Computed values

formula, system, theory, quadrupole interaction constant eQV_zz/h for zirconium-91 [MHz], net unpaired spin inside the atomic Voronoi polyhedron [electrons]
monoclinic zirconium(IV) oxide, "O vacancy defect paired with a Sc substitutional on Zr (VO–ScZr), charge +2, spin 1/2, on the O site with 3 Zr at a mean 2.09 Å, about C1 symmetry, nucleus: Zr with 7 O at 2.04 to 2.28 Å, 4.66 Å from the atom with the most spin", PBEsol on HSE06 geometries, -25.1, 0.002